{"compound": "CaTiO3-based perovskite alloy with 4 La on the Ca sublattice and 4 Al on the Ti sublattice per 8 formula units", "system": "single quasirandom configuration, fully relaxed at zero pressure", "method": "r2SCAN+rVV10", "remark": "not checked against measurements; the perovskite cell's tilts and polarity may come from its cation order", "energy relative to 0.5 perovskite CaTiO3 + 0.5 perovskite LaAlO3 [meV per formula unit]": 82.5}